DFT results

We ran DFT-r2SCAN on a Mn atom occupying a Fe lattice site (Mn_Fe) in hexagonal Fe1 S6 Ta3 (P6322) (1/4 substitution) and found that its density of states within about 0.4 eV of the Fermi level is 0.420 states/eV per atom, its spin polarisation near the Fermi level is -21.47 %, its net spin moment of the cell is 16.48 μB and its largest spin moment on one atom is 4.297 μB.
When monoclinic Pb6 S1 Se6 Sn1 (Cm) is calculated with HSEsol, the computed widest gap near the Fermi level is 0.529 eV and the computed gap between filled and empty levels is 0.529 eV.
We ran DFT-HSE06 on a (001)-oriented tetragonal Pt8 Sn1 surface (I4/mmm) (slab thickness = 5.9 Å) and found that its work function is 5.49 eV.
When a neutral interstitial C atom (C_i) in cubic Ga1 Sc3 (Pm-3m) (32-atom host supercell) is calculated with AM05, the density of states within about 0.4 eV of the Fermi level is 1.199 states/eV per atom.